Within transition-state theory with Eckart tunneling on ωB97M-V//ωB97X-D3(BJ), the protonolysis reaction In(CH3)3 + HN(CH3)2 → In(N(CH3)2)(CH3)2 + CH4 in the gas phase (remark: this method missed its lab check on rates) is found to have a log10 of the high-pressure-limit rate constant (cm³ molecule⁻¹ s⁻¹) at 100 °C of -23.4, a log10 of the high-pressure-limit rate constant (cm³ molecule⁻¹ s⁻¹) at 200 °C of -21.8, a log10 of the high-pressure-limit rate constant (cm³ molecule⁻¹ s⁻¹) at 300 °C of -20.6 and a log10 of the high-pressure-limit rate constant (cm³ molecule⁻¹ s⁻¹) at 400 °C of -19.7. Within transition-state theory with Eckart tunneling on PBE0-D3(BJ)//ωB97X-D3(BJ), Co(CH2CHCH2)(CO)2 + HI → CoH(CH2CHCH2)I(CO)2 (gas phase, oxidative addition) (remark: the same calculation in ωB97M-V missed its lab check on rates; overstated, as the saddle lies below the reactants; may be far slower at low pressure) is found to have a log10 of the high-pressure-limit rate constant (cm³ molecule⁻¹ s⁻¹) at 100 °C of -12.6, a log10 of the high-pressure-limit rate constant (cm³ molecule⁻¹ s⁻¹) at 200 °C of -12.8, a log10 of the high-pressure-limit rate constant (cm³ molecule⁻¹ s⁻¹) at 300 °C of -13.0 and a log10 of the high-pressure-limit rate constant (cm³ molecule⁻¹ s⁻¹) at 400 °C of -13.1.